First-principles data

Task: estimate the AM05 result for rhombohedral TiCuAl$_2$ (R3m) (remark: doubtful).
Answer: average electron speed at the Fermi level 3.153 10⁵ m/s